crystal, system, method, density [g/cm³], effective polar phonon frequency [cm-1]
monoclinic (P21/c) Hf0.5Zr0.5O2 with Al on 3.12% of the cation sites and P on 3.12% of the cation sites, "stress-free, one quasi-random Hf15Zr15AlPO64 cell", r2SCAN+rVV10, 7.679, 344